orthorhombic S3SnSr in Cmcm; HSE12+SOC; volume per atom 22.8 Å³/atom
MoRu3 in Pmm2, -1% uniaxial strain along [010]; PET-OMat-S (machine-learned potential); volume per atom 14.2 Å³/atom
monoclinic O8SiY4 in C2/m, at 6 GPa; SevenNet-l3i5 (machine-learned potential); volume per atom 13.5 Å³/atom
trigonal Co9FePt2 in P3m1; GGA-PBEsol; volume per atom 11.5 Å³/atom
orthorhombic CdPb2Se4Zn in Pmmm; r²SCAN; volume per atom 25.4 Å³/atom
orthorhombic Ag2AlSbSe4 in Cmme; r²SCAN; volume per atom 22.1 Å³/atom
trigonal N2Pb2Sr in P-3m1; HSE; volume per atom 21.0 Å³/atom
tetragonal O10Pb3Sr4 in I4/mmm; HSE; volume per atom 15.4 Å³/atom